Computed values

Mn3Co2Ni [P-3m1]; vdW-DF-cx (remark: doubtful: it includes the strain energy of another functional's geometry); ΔHf 0.05 eV/atom
K2CuSb [Cmcm], biaxially strained by -2% in the (001) plane; PBE; electron effective mass m* 0.43 m0